Experimentally, NaH3Se2O6 (P21/c) has a density of 3.2 g/cm³ (298 K, directly measured density). r2SCAN+rVV10 predicts that NaH3Se2O6 (space group P21/c) has a density of 3.39 g/cm^3, a signed distance to the hull of all other phases (positive above) of -8 meV atom⁻¹ and an energy of cohesion of 3.67 eV atom⁻¹.

r2SCAN meta-GGA predicts that FeGeSc (space group P-62m, No. 189) has a density of 5.87 g/cm^3, a signed distance to the hull of all other phases (positive above) of 23 meV atom⁻¹, an energy of cohesion of 4.76 eV atom⁻¹ and a density of states at the Fermi level of 0.24 per eV per atom.

r2SCAN meta-GGA gives C2TaTi (space group I41/amd, No. 141) a density of 9.86 g/cm^3, a signed distance to the hull of all other phases (positive above) of -3 meV atom⁻¹, an energy of cohesion of 7.87 eV atom⁻¹ and a density of states at the Fermi level of 0.27 per eV per atom.

r2SCAN meta-GGA gives Se4V5 (space group C2/m, No. 12) a density of 5.73 g/cm^3, a signed distance to the hull of all other phases (positive above) of 63 meV atom⁻¹, an energy of cohesion of 4.60 eV atom⁻¹ and a density of states at the Fermi level of 0.02 per eV per atom.

r2SCAN meta-GGA gives InNbO3 (space group Fd-3m, No. 227) a density of 5.74 g/cm^3, a signed distance to the hull of all other phases (positive above) of 69 meV atom⁻¹, an energy of cohesion of 5.75 eV atom⁻¹ and a density of states at the Fermi level of 0.05 per eV per atom.

r2SCAN meta-GGA gives Hf2N3Ti2 (space group C2/m, No. 12) a density of 9.78 g/cm^3, a signed distance to the hull of all other phases (positive above) of 0 meV atom⁻¹, an energy of cohesion of 6.95 eV atom⁻¹ and a density of states at the Fermi level of 0.42 per eV per atom.

When Hf (P63/mmc) is measured, the density is 13.09 g/cm³ (at STP) and the cohesive energy is 619.2 kJ/mol (atomisation enthalpy). r2SCAN meta-GGA gives Hf (space group Fm-3m) a density of 13.21 g/cm^3, a signed distance to the hull of all other phases (positive above) of 85 meV atom⁻¹, an energy of cohesion of 6.28 eV atom⁻¹ and a density of states at the Fermi level of 1.34 per eV per atom.

r2SCAN meta-GGA gives tetragonal lead bismuth niobate a density of 8.38 g/cm^3, a signed distance to the hull of all other phases (positive above) of 29 meV atom⁻¹ and an energy of cohesion of 5.40 eV atom⁻¹.

r2SCAN meta-GGA gives BiGa2La5 (space group I4/mcm, No. 140) a density of 6.80 g/cm^3, a signed distance to the hull of all other phases (positive above) of 4 meV atom⁻¹, an energy of cohesion of 4.16 eV atom⁻¹ and a density of states at the Fermi level of 0.71 per eV per atom.

In experiments on CuBC4N4 (P-43m), the density is 1.94 g/cm³ (experimental density, not X-ray). r2SCAN meta-GGA predicts that CuBC4N4 (space group P-43m) has a density of 1.90 g/cm^3, a signed distance to the hull of all other phases (positive above) of 492 meV atom⁻¹ and an energy of cohesion of 5.76 eV atom⁻¹.

r2SCAN meta-GGA gives CsCl-type RuTi (non-spin-polarized) a density of 8.58 g/cm^3, an energy of cohesion of 6.33 eV atom⁻¹ and a density of states at the Fermi level of 0.226 per eV per atom.

r2SCAN meta-GGA gives Ga3Lu5 (space group P63/mcm, No. 193) a density of 9.44 g/cm^3, a signed distance to the hull of all other phases (positive above) of 22 meV atom⁻¹, an energy of cohesion of 4.32 eV atom⁻¹ and a density of states at the Fermi level of 1.10 per eV per atom.

r2SCAN+D4 gives Bi2TeS2 (space group R3m) a density of 6.97 g/cm^3 and a signed distance to the hull of all other phases (positive above) of 21 meV atom⁻¹.

r2SCAN meta-GGA predicts that Al4Nb2Zr (space group I4/mmm, No. 139) has a density of 5.20 g/cm^3, a signed distance to the hull of all other phases (positive above) of 22 meV atom⁻¹, an energy of cohesion of 5.17 eV atom⁻¹ and a density of states at the Fermi level of 0.20 per eV per atom.

r2SCAN meta-GGA gives Ba2Ga3Ge (space group P-6m2) a density of 5.44 g/cm^3, a signed distance to the hull of all other phases (positive above) of 31 meV atom⁻¹, an energy of cohesion of 3.35 eV atom⁻¹ and a density of states at the Fermi level of 0.55 per eV per atom.

r2SCAN meta-GGA predicts that Mn3N (space group P6322) has a density of 6.25 g/cm^3, a signed distance to the hull of all other phases (positive above) of 45 meV atom⁻¹, an energy of cohesion of 3.95 eV atom⁻¹ and a density of states at the Fermi level of 0.46 per eV per atom.

Experimentally, TiAl (L1_0, P4/mmm) has a cohesive energy of 4.51 eV per atom. Experimentally, TiAl (γ, P4/mmm) has a density of 3.83 g/cm³. r2SCAN meta-GGA gives γ-TiAl (space group P4/mmm) a density of 3.86 g/cm^3, a signed distance to the hull of all other phases (positive above) of -22 meV atom⁻¹, an energy of cohesion of 4.58 eV atom⁻¹ and a density of states at the Fermi level of 0.76 per eV per atom.

r2SCAN meta-GGA predicts that C5Ti8 (space group R-3m, No. 166) has a density of 4.58 g/cm^3, a signed distance to the hull of all other phases (positive above) of 21 meV atom⁻¹, an energy of cohesion of 6.65 eV atom⁻¹ and a density of states at the Fermi level of 0.34 per eV per atom.

r2SCAN meta-GGA predicts that Co2Fe3Ga3 (space group R3m, No. 160) has a density of 8.48 g/cm^3, a signed distance to the hull of all other phases (positive above) of 120 meV atom⁻¹, an energy of cohesion of 4.06 eV atom⁻¹ and a density of states at the Fermi level of 0.52 per eV per atom.

r2SCAN meta-GGA gives B2CoFe (space group Pmc21, No. 26) a density of 7.27 g/cm^3, a signed distance to the hull of all other phases (positive above) of 41 meV atom⁻¹ and a density of states at the Fermi level of 0.32 per eV per atom.

r2SCAN meta-GGA gives Ga2GeMgO6 (space group P21/c, No. 14) a density of 5.18 g/cm^3, a signed distance to the hull of all other phases (positive above) of 9 meV atom⁻¹ and an energy of cohesion of 5.04 eV atom⁻¹.

r2SCAN meta-GGA gives ordered Mg0.2Zn0.8Se (space group I-4, No. 82) a density of 4.83 g/cm^3, a signed distance to the hull of all other phases (positive above) of 9 meV atom⁻¹ and an energy of cohesion of 2.99 eV atom⁻¹.

r2SCAN meta-GGA predicts that Al2Hf5N3 (space group R-3m, No. 166) has a density of 11.09 g/cm^3, a signed distance to the hull of all other phases (positive above) of 33 meV atom⁻¹, an energy of cohesion of 6.65 eV atom⁻¹ and a density of states at the Fermi level of 0.34 per eV per atom.

In the lab, In (I4/mmm) shows a density of 7.3 g/cm³ (face-centred tetragonal, 293 K) and a cohesive energy of 58 kcal/mol (298 K). r2SCAN meta-GGA predicts that indium (space group I4/mmm, No. 139) has a density of 7.25 g/cm^3, a signed distance to the hull of all other phases (positive above) of 1 meV atom⁻¹, an energy of cohesion of 2.40 eV atom⁻¹ and a density of states at the Fermi level of 0.41 per eV per atom.